DFT results

## beta-Ga2O3 in C2/m, C on O's site next to Zn on Ga's site, charge 0, spin 1/2, on the Ga site with 4 O at a mean 1.84 Å and the O site with 3 Ga at a mean 1.87 Å, about C1 symmetry, nucleus: O with 1 Zn at 1.95 Å and 3 Ga at 1.97 to 2.02 Å, 2.92 Å from the atom with the most spin
hybrid DFT (HSE06) results
local p-channel spin population (PAW-sphere projection): 0.027 electrons

## molecular O$_2$ interstitial defect in low-density a-InGaZnO$_4$ (4.75 g/cc)
DFT (r2SCAN) results
remark: a learned potential made the glass; not checked against measurements, and a related check on crystals missed
standard deviation across sites adjacent to voids of the effective correlation energy U: 0.24 eV

## gallium zinc oxide (amorphous, 1 Ga per 2 Zn), Zn atom (neighbours O at 1.91, 1.98 and 2.08 Å; H at 1.63 Å; nearest metal Zn at 2.73 Å; 1.63 Å from the defect) at interstitial H (charge -1; as H on metal; nearest metals Zn at 1.6 Å, Zn at 1.7 Å, Zn at 2.0 Å, Zn at 2.7 Å and Zn at 3.4 Å)
LAK ΔSCF on r²SCAN geometries results
remark: not checked against measurements; a learned potential made the glass; usually not the lowest form at this charge; without the cell's charged background, about 0.2 eV higher per unit of positive charge
zinc 2p core-level binding energy minus its mean value in the film without defects: -0.01 eV

## gas-phase reaction [GaH2(NMe2)]2 → 2 GaH2(NMe2)
a collision-limit estimate on ωB97M(2)//PBE0-D3(BJ) results
remark: not checked against measurements
log10 of the upper limit to the high-pressure-limit rate constant (s⁻¹) at 200 °C: -1.5
log10 of the upper limit to the high-pressure-limit rate constant (s⁻¹) at 300 °C: 2.2